First-principles data

orthorhombic yttrium scandium aluminum nitride (YSc2AlN4) (space group Cmmm), N-site Se (next to 1 Al, 4 Sc and 1 Y), on 1 of 16 sublattice sites / PET-OMAD-S (machine-learned potential) / substitution energy: 2.66 eV
orthorhombic Ba2Au4Ga3Sn intermetallic (space group C222), Au-site Ni (site 2 of 3), on 1 of 12 sublattice sites / PBEsol / substitution energy: 0.70 eV
tetragonal LaCu2Zn4 intermetallic (space group I4/mmm), La-site Y, on 1 of 4 sublattice sites / PBEsol / substitution energy: -0.27 eV
orthorhombic Ga4NP3 (space group Pmm2), P-site Te (site 2 of 2), on 1 of 12 sublattice sites / HSE06 (remark: doubtful: it includes the strain energy of another functional's geometry) / substitution energy: 1.17 eV
Sr3MgN (space group R-3m), F substituting for N, 1 in 7 / PBEsol / substitution energy: -4.90 eV
tetragonal ordered Cd0.2Zn0.8O (space group I-4), O-site N (next to 1 Cd and 3 Zn), on 1 of 15 sublattice sites / r2SCAN / substitution energy: 4.65 eV
hexagonal ScTi3 intermetallic (space group P6_3/mmc), Sc-site Hf, on 1 of 6 sublattice sites / HSE06 / substitution energy: -0.25 eV
monoclinic calcium platinum gold oxide (CaPt2AuO6) (space group C2/m), O-site N (3-fold site), on 1 of 18 sublattice sites / SevenNet-0 (machine-learned potential) / substitution energy: 3.01 eV
tetragonal scandium niobium silicide (Sc2NbSi2) (space group P4/mbm), Nb-site Zr, on 1 of 6 sublattice sites / r2SCAN+SOC / substitution energy: -0.18 eV
monazite-type VLaO4, vanadium-site Nb, on 1 of 4 sublattice sites / HSE06 / substitution energy: -0.12 eV
Mo5RuPtAl (space group Pmm2), Ni substituting for Pt, 1 in 4 / r2SCAN+rVV10 / substitution energy: 0.69 eV
chalcopyrite GaCuS2, Cu-site B, on 1 of 8 sublattice sites / HSE06 (remark: doubtful: it includes the strain energy of another functional's geometry) / substitution energy: 4.21 eV